non-crystalline gallium-antimony-tellurium (19 at.% Ga, 34 at.% Sb and 47 at.% Te); r2SCAN with HSE06's shift (remark: a learned potential made the glass); refractive index (1550 nm) 4.705
non-crystalline germanium-silicon-arsenic-selenium (21 at.% Ge, 18 at.% Si, 27 at.% As and 34 at.% Se); r2SCAN with HSE06's shift (remark: a learned potential made the glass); refractive index (1550 nm) 3.391